We ran SevenNet-0+D3(BJ) (machine-learned potential) on tetragonal BGaSb2 (P-4m2, #115) and found that its lowest optical phonon at the zone centre (negative if imaginary) is 78.65 cm⁻¹. When CuPt-ordered GaInSb2 (R3m, #160) (+1% biaxial strain in the (0001) plane) is calculated with PET-OMat-S (machine-learned potential), the lowest optical phonon at the zone centre (negative if imaginary) is 30.39 cm⁻¹. We ran GGA-PBEsol on cubic cesium hexabromoselenate(IV) (Fm-3m, #225) (+2.4% uniaxial strain along [111], other dimensions held) and found that its lowest optical phonon at the zone centre (negative if imaginary) is 33.74 cm⁻¹, its mean electronic relative permittivity is 4.348, its long-wavelength refractive index (mean over directions) is 2.085 and its birefringence (extraordinary less ordinary index) is -0.036. When rhombohedral BrClK2 (R-3m, #166) (-2% biaxial strain in the (0001) plane) is calculated with MACE-MPA-0+D3(BJ) (machine-learned potential), the lowest optical phonon at the zone centre (negative if imaginary) is 85.55 cm⁻¹. When tetragonal CoNa5O2S (P4/mmm, #123) is calculated with GGA-PBE, the lowest optical phonon at the zone centre (negative if imaginary) is 77.95 cm⁻¹. We ran GGA-PBEsol on 2H-zinc monoselenide (+1% biaxial strain in the (0001) plane) and found that its lowest optical phonon at the zone centre (negative if imaginary) is 51.98 cm⁻¹. When orthorhombic Si4WZr (F222, #22) is calculated with MACE-MPA-0 (machine-learned potential), the lowest optical phonon at the zone centre (negative if imaginary) is 117.2 cm⁻¹. When monoclinic AlGa3In2P6 (Cm, #8) is calculated with PET-OMat-S (machine-learned potential), the lowest optical phonon at the zone centre (negative if imaginary) is 51.84 cm⁻¹. We ran PET-OMat-S (machine-learned potential) on Nb3V3Mn2 (R3m) and found that its lowest optical phonon at the zone centre (negative if imaginary) is 136.3 cm⁻¹. When rhombohedral InN2Sc (R-3m, #166) is calculated with GGA-PBE, the lowest optical phonon at the zone centre (negative if imaginary) is 125.9 cm⁻¹. When tetragonal Mg2PdZn (P4/mmm, #123) (+1% uniaxial strain along [001]) is calculated with revPBE, the lowest optical phonon at the zone centre (negative if imaginary) is 93.92 cm⁻¹. When 1T-tantalum disulphide is calculated with DFT-LDA, the lowest optical phonon at the zone centre (negative if imaginary) is 231.8 cm⁻¹. We ran BLYP on rhombohedral Cs2HgO6S2 (R-3m, #166) and found that its lowest optical phonon at the zone centre (negative if imaginary) is 63.83 cm⁻¹. We ran MACE-MPA-0 (machine-learned potential) on rhombohedral Co4GeSi3 (R3, #146) (+1.5% uniaxial strain along [0001], other dimensions held) and found that its lowest optical phonon at the zone centre (negative if imaginary) is 153.0 cm⁻¹. When RuSi2 (Fm-3m) is calculated with revPBE, the lowest optical phonon at the zone centre (negative if imaginary) is 242.5 cm⁻¹. When a two-dimensional (2D) nanosheet of Hf2S3Se is calculated with r²SCAN, the lowest optical phonon at the zone centre (negative if imaginary) is 55.51 cm⁻¹. When InGa5AlSb7 (R3m) is calculated with PET-MAD-S 1.6 (machine-learned potential), the lowest optical phonon at the zone centre (negative if imaginary) is 24.61 cm⁻¹. When Zn6SeS2Te3 (P31m) (-1.6% biaxial strain in the (0001) plane) is calculated with PET-OMat-S (machine-learned potential), the lowest optical phonon at the zone centre (negative if imaginary) is 45.04 cm⁻¹. We ran PET-OMAD-S (machine-learned potential) on orthorhombic VW3 (Cmmm, #65) (+0.8% biaxial strain in the (010) plane) and found that its lowest optical phonon at the zone centre (negative if imaginary) is 90.55 cm⁻¹. We ran PET-MAD-S 1.6 (machine-learned potential) on tetragonal Al2GaN3 (I-4m2, #119) and found that its lowest optical phonon at the zone centre (negative if imaginary) is 220.3 cm⁻¹. When Ca2OI2 (Cmmm) is calculated with GGA-PBEsol, the lowest optical phonon at the zone centre (negative if imaginary) is -55.77 cm⁻¹. We ran GGA-PBE on tetragonal Ni2V (I4/mmm, #139) and found that its lowest optical phonon at the zone centre (negative if imaginary) is 206.3 cm⁻¹. When trigonal SSeZr (P3m1, #156) (-2.4% uniaxial strain along [11-20]) is calculated with GFN1-xTB (tight binding) (remark: doubtful: it relaxed to a cell whose proportions differ from the given one's by over 8%), the lowest optical phonon at the zone centre (negative if imaginary) is 122.5 cm⁻¹. We ran GGA-PBE on VO2 (P42/mnm) (on the lattice of SnO2) and found that its lowest optical phonon at the zone centre (negative if imaginary) is -386.6 cm⁻¹.